First-principles data

With DFT (r2SCAN), we obtain for CuGaU (No. 194) a Fermi-level DOS including spin-orbit effects of 0.85 per eV per atom. With DFT (r2SCAN), we obtain for MgO (No. 72) an electron effective mass along a of 0.38 m0, an electron mass parallel to the b-axis of 0.42 m0 and an effective electron mass in the c direction of 0.46 m0.